Computed values

- MoSSe, sheet, +1% biaxial strain in its plane: PBE+SOC (remark: doubtful) ionization potential (IP) 5.22 eV
- MnCu2Br6, two-dimensional structure, +0.75% biaxial strain in its plane: DFT (PBE) ionization potential (IP) 6.06 eV
- MoSTe, two-dimensional structure, +2% uniaxial strain along a shortest lattice vector: HSE06@PBE (remark: doubtful) ionization potential (IP) 5.97 eV
- AsP, two-dimensional structure, +0.75% biaxial strain in its plane: DFT (PBEsol) ionization potential (IP) 4.63 eV